Calculated properties

| crystal | symmetry | system | functional | remark | result |
|---|---|---|---|---|---|
| AbC CbA-stacked ZrSSe/ZrS2 heterobilayer with ZrSSe on top, ordered Se-Zr-S from the bottom | - | stacking written from the bottom layer up, anion sites capitalized, lattice mismatch fully accommodated by strain | r2SCAN+rVV10 | not checked against measurements | stacking energy with respect to AbC AcB 65.60 meV per unit cell; interlayer distance between facing atomic planes 3.635 Å; electrostatic potential offset between vacuum plateaus (top minus bottom) 83.8 mV |
| NiSi2 | Fm-3m | dissolved Li, rich limits set by the pure elements or spontaneous vacancies, ignoring other compounds | optB86b-vdW on r2SCAN geometries | the same calculation in r2SCAN missed its lab check; may not be converged with the cell's size; this route is in doubt | Ni-rich equilibrium activation enthalpy of diffusion via V_Si, with its most stable site as the zero of energy 1.58 eV; equilibrium activation energy Q for diffusion via Si vacancies in the Si-rich limit, measured from its lowest-energy site 2.07 eV |
| reaction AlH3(N(CH3)3)* → AlH2(N(CH3)3)* + H* on Al-terminated Al3Ta(110) precovered with 17.2 Al per nm² | - | in-plane cell area 1.4 nm² | r2SCAN+rVV10//rev-vdW-DF2 | the same calculation in rev-vdW-DF2 missed its lab check on clean surfaces' barriers; the clean surface's value is doubtful | change in transition-state energy from the clean surface, with both energies relative to the gas 1.00 eV |
| IrO2 | No. 136 | In diffusion by exchange with a vacancy, Ir-site substitutional–vacancy pair, vacancy also on the Ir site | optB86b-vdW on r2SCAN geometries | not checked against measurements; activation energies built on it missed their lab check | diffusion barrier along [1-10] 4.47 eV; upper-bound migration barrier for diffusion in the (001) plane 4.54 eV; upper bound on the 3D migration barrier 4.68 eV; energy of the highest solute–vacancy exchange transition state above the lowest-energy solute–vacancy pair 2.46 eV |
| alpha-quartz SiO2 | No. 154 | Li in an interstitial position complexed with a substitutional C impurity at the O site, charge 0, spin 1/2, about C1 symmetry, nucleus: Si with 3 O at 1.61 to 1.63 Å and 1 C at 1.83 Å, 1.83 Å from the atom with the most spin | r2SCAN on HSE06 geometries | - | net spin within the atom's Voronoi cell 0.013 electrons |
| baddeleyite-type HfO2 | - | Hf vacancy complexed with a substitutional W impurity at the Hf site, N↑ − N↓ equivalent to 1 μB at q = +1 and 0 μB at q = 0, higher-lying local minimum at q = 0 | HISS | one charge is never the lowest (negative U); such values missed their lab check | vertical photoluminescence energy for electron capture at charge +1 2.51 eV; vertical optical transition energy for electron ionization at q = 0 5.93 eV |
| H interstitial in amorphous In-Sn-Zn-O (In:Sn:Zn = 1:1:1) | - | mean of the values at the individual sites | HSE06 (relaxed in HSE06) | a learned potential made the glass; not checked against measurements | minimum activation energy for a single proton jump to another O, charge state +1 0.70 eV |
| thermal ALD of Mo5Si3 on Si-terminated Mo5Si3(110) from Mo((CH3)3CN)2(N(CH3)2)2, then SiH4, then H2 | - | doses: 10 Pa for 2 s then 100 Pa for 10 s then 100 Pa for 10 s, with 5 s purges | a mean-field microkinetic model on RPBE//rev-vdW-DF2 (worse than guessing on published processes) | this model missed its lab check; growth from the precursor alone may be false; the model has no sink for the precursor's carbon, so any that stays limits growth; saturation is unsure, as dense layers rebuild the surface; no growth of Mo5Si3; that may be false, as this functional puts deposition too far uphill | net Mo GPC at 400 °C 0.00 atoms/nm²; net Si GPC at 400 °C 0.00 atoms/nm² |
| CdTe | - | Ag in an interstitial position | DD-RSH-CAM | - | r_min(Ag–Te), charge state q = +1 2.87 Å |
| hydroxylated α-Al2O3(0001) (15.3 bridging OH/nm²) | - | gain peak (mostly the O-H stretch of hydrogen-bonded OH bonded to two Al and Ru) in the infrared difference spectrum (after less before, reacting groups only, field normal to the surface, 20 cm-1 line width) of the step Ru(dmbd)(CO)3 → Ru(dmbd)(CO)2* + CO (dmbd = 2,3-dimethylbutadiene), in-plane cell area of 1.4 nm² | r2SCAN+rVV10 | such values missed their lab check in r2SCAN+rVV10; the product may have lower forms | ω_harm 3452 cm⁻¹ |
| MgAl2O4 spinel | Fd-3m | Ta on Mg's site | DD-RSH-CAM | spin-orbit coupling matters here, and is left out; less sure for a partly filled d or f shell; a charge may not be stable; the host's gap may be too wide | acceptor ionization energy (−1/0) 8.46 eV; (−1/0) level's depth below the conduction band minimum 0.77 eV; (−2/−1) level relative to the valence band maximum 8.49 eV; (−2/−1) level's depth below the conduction band minimum 0.75 eV |
| cubic diamond (C) | - | substitutional Sn complexed with substitutional N, charge 0, spin 1/2, about Cs symmetry, nucleus: C with 4 C at 1.53 to 1.55 Å, 2.35 Å from the atom with the most spin | DD-PBE0 on HSE06 geometries | - | ¹³C isotropic hyperfine parameter a_iso 14.3 MHz; axial component b of the carbon-13 hyperfine tensor (A∥ = a + 2b) 1.46 MHz; net spin within the atom's Voronoi cell 0.013 electrons |
| β-Si3N4(10-10) surface terminated with 4.5 NH2 and 4.5 NH per nm² | - | band of the scissor of NH2 bonded to Si (2 modes per cell) at the reacting site before the step N-H* + SiMe3(NMe2) → N-SiMe3* + HNMe2, in-plane cell area of 1.3 nm² | HSE06-D3(BJ) | not checked against measurements | IR intensity per cell with the field normal to the surface 42 km/mol |
| one palladium atom incorporated on the molybdenum sublattice of Mo3Si at 2.4 Å below the silicon-terminated (110) face | - | - | rev-vdW-DF2 | this method missed its lab check on pure metals | Pd-for-Mo substitution energy vs. solid palladium and molybdenum 0.87 eV; E_seg (vs. equivalent site 4.1 Å deep, negative when this site is preferred) -0.38 eV |
| the gas-phase protolysis Cu(P(CH3)3)Cp + CH3OH → Cu(P(CH3)3)(CH3O) + CpH | - | - | PW6B95-D3(BJ)//ωB97X-D3(BJ) | the same calculation in ωB97M-V missed its lab check on transition metals' reaction enthalpies | enthalpy change of the reaction at 298 K 86.4 kJ mol⁻¹ |
| Mo(CO)6 on tetragonal MoSi2(112), Si-terminated, precovered with CO (8.5 nm⁻²) | - | in-plane cell area 1.65 nm² | r2SCAN+rVV10//rev-vdW-DF2 | the same calculation in rev-vdW-DF2 missed its lab check on clean surfaces; the surface itself rearranges; the layer rearranges into a lower form than its reference; an adsorbed state may be short-lived; may include a further rebuilding of the surface; the layer is metastable | adsorption energy E_ads (negative = bound) -0.25 eV; change in adsorption energy relative to the clean surface (positive = weaker binding) 0.38 eV |
| AlN(10-10) with one NH2 on each surface Al atom and one H on each surface N atom | - | B atom (bonded to 3 Cl, and to N of the surface) of intact adsorbed BCl3, coverage = 1.08/nm2 | r2SCAN ΔSCF on r2SCAN+rVV10 geometries | its lab check passed, but had no case like this | B 1s binding energy (referenced to the vacuum level of the adsorbate-free surface, calibrated to one measured line) 196.74 eV |
| N(CH3)2(ads) on (Al,Rh)-terminated RhAl(110) with preadsorbed Al (15.8 nm⁻²) | - | in-plane cell area 1.01 nm² | rev-vdW-DF2 | the surface itself rearranges | d(N_ads–Al_surf), shortest 2.00 Å; C–H bond length in the adsorbate 1.10 Å; C–N bond length in the adsorbate 1.48 Å |
| gallium zinc oxide (amorphous, 2 Ga per 1 Zn) | - | O atom (neighbours Ga at 1.79 Å (which has 4 O), Ga at 1.83 Å (4 O), Zn at 1.96 Å (4 O)), pristine, quenched model 4, 1 eV broadening, energies calibrated against the measured ZnO peak | r2SCAN with a full core hole | such values missed their lab check; a learned potential made the glass | onset energy of the oxygen K-edge NEXAFS spectrum at the 0.25 Mb level 532.93 eV; normalized first moment of the O K-edge XAS spectrum over 528–548 eV 538.89 eV; E_peak (O K-edge XAS, peak 1 of 2) 536.7 eV; position of the 2nd of 2 oxygen K-edge absorption peaks 542.8 eV |
| polar orthorhombic (Pca21) Hf0.5Zr0.5O2 | - | clamped to the polar phase's (011) plane at 0% biaxial strain, in its own lowest orientation, one quasi-random Hf16Zr16O64 cell | DFT-PBEsol | not checked against measurements | minimum pseudocubic lattice parameter 5.034 Å; intermediate pseudocubic lattice parameter 5.056 Å; maximum pseudocubic lattice parameter 5.242 Å |
| decomposition AlH(CH3)2I* → AlH(CH3)I* + CH3* on θ-CuAl2(101) with Al/Cu termination | - | - | RPBE//rev-vdW-DF2 | a bond is so stretched that an adsorbate may be little more than its pieces; the surface itself rearranges; the barrier may be far too high, as the path may not begin at the reactant's lowest pose | transition-state energy relative to the adsorbed reactant 0.95 eV |
| F on O's site in amorphous In-Ga-Zn oxide (In:Ga:Zn = 3:1:1) | - | mean over sites | DFT-HSE06 | a learned potential made the glass; not checked against measurements; the sites that gave a value needn't be typical; some of the neutral vacancies are shallow in r2SCAN, and may ionise in a larger cell | Fermi level, counted upwards from the conduction band minimum, at which the ion takes two electrons and parts into a neutral O vacancy and a distant ion (charge +1) 0.83 eV |
| first Si-N cleavage intermediate (silicon nitride cluster model Si(NH2)F2-N(SiH3)2, etching species H2PO4⁻, aqueous) | - | 3 further explicit waters, etchant at 1 mol/L, associative path; at this point: adduct | B3LYP-D4/C-PCM | - | r(Si–N_leaving) 1.751 Å; length of the new Si-O bond 1.706 Å; angle between the newly formed bond and the leaving-group bond 116 ° |
| Si2N2O | No. 36 | substitutional Ge impurity at the Si site, μ_tot(q = -1) = 1 μB, μ_tot(q = -2) = 0 μB | DD-r2SCAN | one charge is never the lowest (negative U); it has rearranged away from the named sites; the same atoms are lower as another defect; one vibration describes it poorly; such barriers missed their lab check, and real ones can be far lower | classical barrier for electron capture at charge state -1 (configuration-coordinate diagram) 0.01 eV; Eb (Marcus), electron capture, q = -1 0.00 eV; Marcus-theory energy barrier to hole capture, initial charge -2 1.48 eV |